BLYP predicts that BaZn2AgGe (space group I4mm) (remark: doubtful: it includes the strain energy of another functional's geometry) has a ΔE_f of -0.3 eV per atom. GGA-PBEsol gives HfZr2Ti3N6 (space group C2/m) (remark: doubtful: it relaxed to a cell whose proportions differ from the given one's by over 8%) a theoretical bandgap of 0.0 eV. GGA-PBEsol predicts that BeZn2SeTeS (space group Cm) has a polycrystalline longitudinal elastic wave velocity v_l of 4.720 km/s, a polycrystalline transverse sound velocity of 2.583 km/s and a Debye characteristic temperature from elastic data of 310.2 K. r²SCAN predicts that Na2AsPS4 (space group P1) (+2% uniaxial strain along [001], other dimensions held) has a ⟨d_NN⟩ of 2.315 Å, a distance from arsenic to the closest atom in its first coordination shell of 2.177 Å and a d_max from As to its first coordination shell of 2.355 Å.